DFT results

LaKF$_{4}$ (P4/mmm)
functional: DD-r2SCANH with spin-orbit coupling
theoretical band gap: 12.19 eV

ZrTeSe (P3m1)
functional: optB86b-vdW
theoretical band gap: 0.00 eV

TlCuS (P4/nmm)
functional: DFT-HSE06
theoretical band gap: 0.66 eV

KNb6S8 (P-3)
functional: r2SCAN+rVV10
theoretical band gap: 0.00 eV

Be$_{2}$Zr$_{2}$P$_{3}$ (R$\bar{3}$m)
functional: DFT-r2SCAN
theoretical band gap: 0.00 eV

Rb$_{2}$OTe (P321)
functional: DFT-HSE06
theoretical band gap: 3.16 eV

RbPb2Ta3O10 (Amm2)
functional: DFT-HSE06
theoretical band gap: 3.56 eV

Li$_{3}$BN$_{2}$ (C2/c)
functional: DFT-HSE06
theoretical band gap: 4.36 eV

WNbTlO$_{6}$ (Imma)
functional: DFT-HSE06
theoretical band gap: 4.16 eV

GeP$_{2}$ (P$\bar{4}$2$_{1}$m)
functional: DFT-HSE06
theoretical band gap: 1.55 eV

TiBi (P4/nmm)
functional: DFT-r2SCAN
theoretical band gap: 0.00 eV

Nb$_{2}$TiO$_{3}$ (P4/mmm)
functional: DFT-r2SCAN
theoretical band gap: 0.00 eV

AlNbO3 (P-6m2)
functional: QSGW
theoretical band gap: 2.58 eV

Mo$_{3}$Al$_{4}$Zn$_{4}$O$_{16}$ (P6$_{3}$mc)
functional: DFT-HSE06
theoretical band gap: 3.08 eV

Sr(BrO3)2 (Fdd2)
functional: r2SCAN+rVV10
theoretical band gap: 4.87 eV

K2Zn2AlAs3 (P3m1)
functional: DFT-HSE06
theoretical band gap: 1.18 eV